Computed values

Na₂PdC₂ [P3̄m1] ((0001) biaxial strain, ε∥ = +2.4%, ε⊥ = 0) was studied in PET-OMat-S (machine-learned potential), where its energy relative to the unstrained cell equals 4.201 meV/atom and its mean in-plane stress, positive in tension equals 1.413 GPa.

Within LDA, InPS₄ [I4̄] ((001) in-plane biaxial strain of +1%) is found to have an energy relative to the unstrained cell of 0.153 meV/atom and a mean in-plane stress, positive in tension of 0.209 GPa.

Within PBEsol, Sn4SSe2Te [Pmmm] (+6.75% shear strain between [001] and [010]) is found to have an energy relative to the unstrained cell of 5.503 meV/atom and a shear stress of 0.918 GPa.

Within Tersoff (force field), zinc-blende SiGe [F-43m] (-0.8% biaxial strain in the (001) plane) is found to have an energy relative to the unstrained cell of 1.318 meV/atom and a mean in-plane stress, positive in tension of -1.250 GPa.

AgLiClBr [P3m1] (+1% biaxial strain in the (10-10) plane) was studied in PBE, where its energy relative to the unstrained cell equals 0.344 meV/atom and its mean in-plane stress, positive in tension equals 0.281 GPa.

A sheet of gallium selenide (GaSe) (in-plane uniaxial ε = +3%, ⊥ shortest lattice translation) was studied in PBE, where its energy relative to the unstrained cell equals 5.594 meV/atom and its uniaxial stress, positive in tension equals 1.867 N/m.

Within r2SCAN, ScGaN2 [P4/mmm] (-0.8% uniaxial strain along [100]) is found to have an energy relative to the unstrained cell of 0.865 meV/atom and a uniaxial stress, positive in tension of -3.182 GPa.

Within non-SCC DFTB (tight binding), beta-quartz silica ((112̄0) in-plane biaxial strain of -3%) is found to have an energy relative to the unstrained cell of 15.62 meV/atom and a mean in-plane stress, positive in tension of -6.338 GPa.